BaSnAs<sub>2</sub> [I-42d, #122], (001) surface
functional: r2SCAN+rVV10
surface energy γ: 0.7 J m⁻²

Rb<sub>2</sub>GeBr<sub>4</sub> [P-1, #2]
functional: DFT (r2SCAN)
calculated band-gap energy: 3.8 eV

Na<sub>8</sub>La<sub>10</sub>N<sub>2</sub>S<sub>17</sub> [Cm, #8]
functional: DFT (r2SCAN)
average volume per atom: 25 Å^3/atom

Ni2Pt3 [R-3m], (0001) surface
functional: DFT (r2SCAN)
electron work function: 5.2 eV